| compound | symmetry | system | method | result |
|---|---|---|---|---|
| SnWO5 | Pmn21 | - | HSE06@PBE | calculated smallest direct gap 2.932 eV |
| In3GaN4 | Pm | +3% uniaxial strain along [010] | r2SCAN | lattice constant a 5.554 Å; lattice constant b 3.550 Å; lattice constant c 5.936 Å; density 6.672 g/cm³; mean distance to the nearest neighbour 2.059 Å; shortest distance from Ga to its first shell of neighbours 1.946 Å |